Computed values

Q: What does r2SCAN+rVV10 give for a C atom (in C3H8HfN; bonded to 2 H, N and C) of the adsorbed product of the step O-H* + (O)2Hf(NEtMe)2* → (O)3Hf(NEtMe)* + HNEtMe (earlier: Hf(NEtMe)4 binds at O-H and loses NEtMe as HNEtMe, then the grafted group loses NEtMe as HNEtMe to another O-H) on hydroxylated monoclinic HfO2(001), with 7.6 bridging OH per nm² (coverage 0.95 per nm²) (remark: the product may have lower forms)?
A: The d(C–H) is 1.10 Å, the d(C–N) is 1.45 Å, the C-C bond distance is 1.52 Å and the height above the topmost non-hydrogen atom of the adsorbate-free surface is 3.6 Å.